Calculated properties

detailed balance with unit sticking on RPBE//rev-vdW-DF2 gives atomic Zn on Ru(0001) (remark: the same calculation in rev-vdW-DF2 missed its lab check on binding energies) a log10 of the desorption rate constant in s⁻¹ (200 °C) of 1.7, a log10 of the desorption rate constant in s⁻¹ (300 °C) of 3.8 and a log10 of the desorption rate constant in s⁻¹ (400 °C) of 5.2.
detailed balance with unit sticking on optB88-vdW//rev-vdW-DF2 predicts that HBr(ads) on Si-terminated MoSi2(112), tetragonal phase (remark: the same calculation in rev-vdW-DF2 missed its lab check on binding energies) has a log10 of the desorption rate constant in s⁻¹ (200 °C) of 11.0, a log10 of the desorption rate constant in s⁻¹ (300 °C) of 11.5 and a log10 of the desorption rate constant in s⁻¹ (400 °C) of 11.9.
detailed balance with unit sticking on r2SCAN+rVV10//rev-vdW-DF2 predicts that C2H6(ads) on Mo(110) (remark: the same calculation in rev-vdW-DF2 missed its lab check on binding energies) has a log10 of the desorption rate constant in s⁻¹ (200 °C) of 10.9, a log10 of the desorption rate constant in s⁻¹ (300 °C) of 11.4 and a log10 of the desorption rate constant in s⁻¹ (400 °C) of 11.7.
detailed balance with unit sticking on rev-vdW-DF2 predicts that SiHBr3(ads) on Si-terminated WSi2(112), tetragonal phase (remark: this method missed its lab check on binding energies) has a log10 of the desorption rate constant in s⁻¹ (200 °C) of 12.0, a log10 of the desorption rate constant in s⁻¹ (300 °C) of 12.8 and a log10 of the desorption rate constant in s⁻¹ (400 °C) of 13.3.